First-principles data

## aqueous cleavage of the Si-B bond of Si(OH)3-BH3⁻ (a cluster model of boron-doped silicon) by OH⁻, 3 further explicit waters, etchant at 1 mol/L, a second alternative to the lowest path found, direct path with no adduct
ωB97M-V/SMD//B3LYP-D4 results
remark: this method missed its lab check; continuum solvation is poor at so high a charge
ΔG‡(25 °C, largest rise from reactants or any earlier minimum): 161.5 kJ/mol

## aqueous cleavage of the Si-Ge bond of Si(OSiH3)3-GeH3 (a cluster model of SiGe under its native oxide) by water, neat H₂O, associative path, 3 added explicit H₂O
r2SCAN-D4/SMD//B3LYP-D4 results
remark: this method missed its lab check; ωB97M-V's barriers for Ge and SiGe are far above those from measured etch rates
ΔG‡(25 °C, largest rise from reactants or any earlier minimum): 88.7 kJ/mol
log10 of the Eyring rate constant per bond (s⁻¹) in pure water at 25 °C: -2.7

## the aqueous cleavage of the Si-O bond of Si(OH)3-OSi(OSiH3)3 (a cluster model of SiO2) by HF, 3 further explicit waters, etchant at 1 mol/L, associative path
r2SCAN-D4/SMD//B3LYP-D4 results
remark: this method missed its lab check
ΔG‡(25 °C, largest rise from reactants or any earlier minimum): 53.3 kJ/mol
log10 of the Eyring rate constant per bond (s⁻¹) at 25 °C and 1 M etchant: 3.5

## aqueous cleavage of the Ge-O bond of Ge(OH)3-OSiH3 (a cluster model of SiGe's oxide) by two HF, microsolvated by 3 additional H2O, c(preassociated etchant) = 1 mol/L, associative path
ωB97M-V/C-PCM//B3LYP-D4 results
remark: this method missed its lab check
ΔG‡(25 °C, largest rise from reactants or any earlier minimum): 46.1 kJ/mol
log10 of the pseudo-first-order Eyring rate constant per bond in s⁻¹ at 25 °C and 1 mol/L preassociated etchant: 4.7

## the aqueous cleavage of the Si-C bond of Si(OH)2F-CH3 (a cluster model of a low-k organosilicate) by HF2⁻, 3 further explicit waters, etchant at 1 mol/L, an alternative to the lowest path found, associative path
DLPNO-CCSD(T)/CBS//B3LYP-D4 plus ωB97M-V/SMD solvation results
remark: this method missed its lab check
ΔG‡(25 °C, largest rise from reactants or any earlier minimum): 150.0 kJ/mol

## the aqueous cleavage of the Si-O bond of SiH-O at a corner of the cage Si4O6, whose other corners bear H (a cluster model of hydrogen silsesquioxane) by F⁻, 3 further explicit waters, etchant at 1 mol/L, associative path
LC-ωPBE-D3(BJ)/SMD//B3LYP-D4 results
remark: this method missed its lab check; rough, as its top isn't a saddle
ΔG‡(25 °C, largest rise from reactants or any earlier minimum): 45.1 kJ/mol
log10 of the Eyring rate constant per bond (s⁻¹) at 25 °C and 1 M etchant: 4.9

## Si(OSiH3)F2-OSiH3 + NH4⁺/F⁻ (aqueous Si–O cleavage, SiO2 cluster model), 3 more waters included explicitly, 1 mol dm⁻³ etchant with its components already associated, proceeds associatively, not by the lowest path found
PBE0-D3(BJ)/SMD//B3LYP-D4 results
remark: this method missed its lab check
ΔG‡(25 °C, largest rise from reactants or any earlier minimum): 53.3 kJ/mol

## aqueous cleavage of the Si-O bond of Si(CH2NH2)(OH)2-OSiH3 (a cluster model of a low-k film or a silane's monolayer) by water (helped by H3PO4), 3 additional explicit water molecules, 1 M etchant, associative mechanism
ωB97M-V/C-PCM//B3LYP-D4 results
remark: this method missed its lab check
ΔG‡(25 °C, largest rise from reactants or any earlier minimum): 51.9 kJ/mol
log10 of the Eyring rate constant per bond (s⁻¹) at 25 °C and 1 M etchant: 3.7

## the aqueous oxidation of the Si-H bond of SiH2(GeH3)-H (a cluster model of SiGe) by peracetic acid, 3 further explicit waters, etchant at 1 mol/L, an alternative to the lowest path found, one-step oxidation
r2SCAN-D4/SMD//B3LYP-D4 results
remark: this method missed its lab check
ΔG‡(25 °C, largest rise from reactants or any earlier minimum): 82.8 kJ/mol

## oxidation of Si(OH)3–SnH3 (SiGeSn model cluster) at the Si–Sn bond by CH3COOOH(aq), 3 extra explicit H2O, [etchant] = 1 M, multistep oxidation pathway
ωB97M-V/SMD//B3LYP-D4 results
remark: this method missed its lab check
ΔG‡(25 °C, largest rise from reactants or any earlier minimum): 62.8 kJ/mol
log10 of the Eyring rate constant per bond (s⁻¹) at 25 °C and 1 M etchant: 1.8
dilute-limit log k at 25 °C (k = second-order Eyring rate constant per bond in M⁻¹ s⁻¹): 1.8

## ethylenediamine-promoted hydrolytic cleavage of the Si–N bond of Si(NHSiH3)2(OH)-NHSiH3 (a cluster representing silicon nitride) in water, 3 additional explicit water molecules, 1 M etchant, associative mechanism
LC-ωPBE-D3(BJ)/SMD//B3LYP-D4 results
remark: this method missed its lab check; ωB97M-V's Si-N barriers are far below those from measured etch rates
ΔG‡(25 °C, largest rise from reactants or any earlier minimum): 65.3 kJ/mol
log10 of the Eyring rate constant per bond (s⁻¹) at 25 °C and 1 M etchant: 1.3

## aqueous oxidation of the Si-Si bond of SiH2(OH)-Si(GeH3)3 (a cluster model of SiGe) by peracetic acid, 1 M etchant, 3 extra explicit solvent waters, competing path to the lowest found, oxidation in multiple steps
LC-ωPBE-D3(BJ)/SMD//B3LYP-D4 results
remark: this method missed its lab check
ΔG‡(25 °C, largest rise from reactants or any earlier minimum): 105.2 kJ/mol

## aqueous cleavage of the Si-O bond of Si(CH2NH2)(OH)2-OSiH3 (a cluster model of a low-k film or a silane's monolayer) by water, neat H₂O, associative path, 3 added explicit H₂O
LC-ωPBE-D3(BJ)/SMD//B3LYP-D4 results
remark: this method missed its lab check
ΔG‡(25 °C, largest rise from reactants or any earlier minimum): 53.6 kJ/mol
log10 of the Eyring rate constant per bond (s⁻¹) in pure water at 25 °C: 3.4

## the aqueous cleavage of the Si-O bond of SiF2-O in the ring SiF2O(SiH2O)3 (a cluster model of SiO2) by water (helped by H3PO4), 3 further explicit waters, etchant at 1 mol/L, associative path
PBE0-D3(BJ)/SMD//B3LYP-D4 results
remark: this method missed its lab check
ΔG‡(25 °C, largest rise from reactants or any earlier minimum): 52.4 kJ/mol
log10 of the Eyring rate constant per bond (s⁻¹) at 25 °C and 1 M etchant: 3.6

## reaction of HF with the SiF2O(SiH2O) ring (a cluster representing strained SiO2) in water that breaks the Si–O bond of SiF2-O, 3 additional explicit water molecules, 1 M etchant, associative mechanism
r2SCAN-D4/SMD//B3LYP-D4 results
remark: this method missed its lab check; rough, as its top isn't a saddle
ΔG‡(25 °C, largest rise from reactants or any earlier minimum): 35.1 kJ/mol
log10 of the Eyring rate constant per bond (s⁻¹) at 25 °C and 1 M etchant: 6.6

## the aqueous cleavage of the Si-H bond of Si(SiH3)(CH3)(OH)-H (a cluster model of silicon with carbon) by OH⁻, 3 further explicit waters, etchant at 1 mol/L, associative path
r2SCAN-D4/SMD//B3LYP-D4 results
remark: this method missed its lab check
ΔG‡(25 °C, largest rise from reactants or any earlier minimum): 53.6 kJ/mol
log10 of the Eyring rate constant per bond (s⁻¹) at 25 °C and 1 M etchant: 3.4